triclinic Cu2ZnGeTeS3 (P1, #1), temperature: 600, bands: hse06, carriers: electrons, doping: 19 / phonons at Γ and the response to a field (r2SCAN) / DC dielectric constant specified in the AMSET settings: 12.2 / effective polar optical phonon energy ħω_po: 34 meV
monoclinic Cu2ZrSe3 (C2/m, #12), temperature: 600, carriers: electrons, doping: 19 / phonons at Γ and the response to a field (r2SCAN+rVV10) / DC dielectric constant specified in the AMSET settings: 15.8 / effective polar optical phonon energy ħω_po: 26 meV
monoclinic AgGaGe2Se6 (Cc, #9) / phonons at Γ and the response to a field (r2SCAN) / DC dielectric constant specified in the AMSET settings: 9.8 / effective polar optical phonon energy ħω_po: 12 meV
Bi2SnS4 (R-3m) / phonons at Γ and the response to a field (r2SCAN+rVV10) / DC dielectric constant specified in the AMSET settings: 109.6 / effective polar optical phonon energy ħω_po: 30 meV
monoclinic Mg3SeS2 (Cc, #9) / phonons at Γ and the response to a field (r2SCAN) / DC dielectric constant specified in the AMSET settings: 6.4 / effective polar optical phonon energy ħω_po: 49 meV
HgZn4S5 (R3m) / phonons at Γ and the response to a field (r2SCAN+rVV10) / DC dielectric constant specified in the AMSET settings: 10.5 / effective polar optical phonon energy ħω_po: 26 meV
tetragonal Ag2AlBS4 (I-4, #82) / phonons at Γ and the response to a field (r2SCAN) / DC dielectric constant specified in the AMSET settings: 8.5 / effective polar optical phonon energy ħω_po: 39 meV
rhombohedral Zn4SeS3 (R3m, #160) / phonons at Γ and the response to a field (r2SCAN+rVV10) / DC dielectric constant specified in the AMSET settings: 8.7 / effective polar optical phonon energy ħω_po: 40 meV
Cd4SiSe6 (Cc) / phonons at Γ and the response to a field (r2SCAN+rVV10) / DC dielectric constant specified in the AMSET settings: 11.6 / effective polar optical phonon energy ħω_po: 18 meV
chalcopyrite AgGaSe2 (I-42d, #122), temperature: 600, bands: hse06, carriers: holes, doping: 19 / phonons at Γ and the response to a field (r2SCAN) / DC dielectric constant specified in the AMSET settings: 10.6 / effective polar optical phonon energy ħω_po: 25 meV
tetragonal MgGeAs2 (I-42d, #122) / phonons at Γ and the response to a field (r2SCAN+rVV10) / DC dielectric constant specified in the AMSET settings: 12.0 / effective polar optical phonon energy ħω_po: 37 meV
rhombohedral BiSb3Te6 (R3m, #160) / phonons at Γ and the response to a field (r2SCAN+rVV10) / DC dielectric constant specified in the AMSET settings: 129.8 / effective polar optical phonon energy ħω_po: 17 meV
chalcopyrite CuGaSe2 (I-42d, #122) / phonons at Γ and the response to a field (r2SCAN) / DC dielectric constant specified in the AMSET settings: 12.0 / effective polar optical phonon energy ħω_po: 30 meV
cubic ZnTe (F-43m, #216), temperature: 900, bands: hse06, carriers: electrons, doping: 19 / phonons at Γ and the response to a field (r2SCAN+rVV10) / DC dielectric constant specified in the AMSET settings: 10.3 / effective polar optical phonon energy ħω_po: 26 meV
tetragonal BaSe2S (P-421m, #113) / phonons at Γ and the response to a field (r2SCAN+rVV10) / DC dielectric constant specified in the AMSET settings: 12.3 / effective polar optical phonon energy ħω_po: 16 meV
orthorhombic ZrGeTe4 (Cmc21, #36), temperature: 600, bands: hse06, carriers: electrons, doping: 19 / phonons at Γ and the response to a field (r2SCAN+rVV10) / DC dielectric constant specified in the AMSET settings: 16.7 / effective polar optical phonon energy ħω_po: 15 meV
Na2PdO2 (Immm) / phonons at Γ and the response to a field (r2SCAN+rVV10) / DC dielectric constant specified in the AMSET settings: 7.7 / effective polar optical phonon energy ħω_po: 46 meV
cubic K2Sn2O3, temperature: 900, bands: hse06, carriers: electrons, doping: 19 / phonons at Γ and the response to a field (r2SCAN+rVV10) / DC dielectric constant specified in the AMSET settings: 8.7 / effective polar optical phonon energy ħω_po: 48 meV
NaGaW2O8 (P2/c) / phonons at Γ and the response to a field (r2SCAN+U) / DC dielectric constant specified in the AMSET settings: 13.2 / effective polar optical phonon energy ħω_po: 66 meV
tetragonal MgHfN2 (I41/amd, #141) / phonons at Γ and the response to a field (r2SCAN) / DC dielectric constant specified in the AMSET settings: 42.9 / effective polar optical phonon energy ħω_po: 80 meV
tetragonal Ag2GaBS4 (I-4, #82) / phonons at Γ and the response to a field (r2SCAN+rVV10) / DC dielectric constant specified in the AMSET settings: 9.2 / effective polar optical phonon energy ħω_po: 36 meV
tetragonal LuAsO4 (I41/amd, #141) / phonons at Γ and the response to a field (r2SCAN) / DC dielectric constant specified in the AMSET settings: 9.5 / effective polar optical phonon energy ħω_po: 57 meV
orthorhombic BaIn2Te2S2 (Cccm, #66) / phonons at Γ and the response to a field (r2SCAN) / DC dielectric constant specified in the AMSET settings: 11.0 / effective polar optical phonon energy ħω_po: 19 meV
Be2PN3 (Cmc21) / phonons at Γ and the response to a field (r2SCAN) / DC dielectric constant specified in the AMSET settings: 8.7 / effective polar optical phonon energy ħω_po: 128 meV
monoclinic Cu2TeSe3 (Cc, #9) / phonons at Γ and the response to a field (r2SCAN) / DC dielectric constant specified in the AMSET settings: 18.8 / effective polar optical phonon energy ħω_po: 13 meV
chalcopyrite CuGaS2 (I-42d) / phonons at Γ and the response to a field (r2SCAN+rVV10) / DC dielectric constant specified in the AMSET settings: 9.6 / effective polar optical phonon energy ħω_po: 41 meV
orthorhombic Sc2SeS2 (Fddd, #70), temperature: 300, bands: hse06, carriers: holes, doping: 19 / phonons at Γ and the response to a field (r2SCAN) / DC dielectric constant specified in the AMSET settings: 19.9 / effective polar optical phonon energy ħω_po: 42 meV
orthorhombic BiCuTe2 (Pnma, #62), temperature: 600, carriers: electrons, doping: 19 / phonons at Γ and the response to a field (r2SCAN+rVV10) / DC dielectric constant specified in the AMSET settings: 34.9 / effective polar optical phonon energy ħω_po: 11 meV
orthorhombic GaO (Imm2, #44) / phonons at Γ and the response to a field (r2SCAN) / DC dielectric constant specified in the AMSET settings: 7.6 / effective polar optical phonon energy ħω_po: 64 meV
cubic Li2WO4 (Fd-3m, #227), temperature: 600, bands: hse06, carriers: electrons, doping: 19 / phonons at Γ and the response to a field (r2SCAN+U) / DC dielectric constant specified in the AMSET settings: 10.1 / effective polar optical phonon energy ħω_po: 69 meV
rhombohedral GaAlAsP (R3m, #160) / phonons at Γ and the response to a field (r2SCAN+rVV10) / DC dielectric constant specified in the AMSET settings: 11.0 / effective polar optical phonon energy ħω_po: 47 meV
SrPdTeO6 (P312) / phonons at Γ and the response to a field (r2SCAN+rVV10) / DC dielectric constant specified in the AMSET settings: 9.4 / effective polar optical phonon energy ħω_po: 43 meV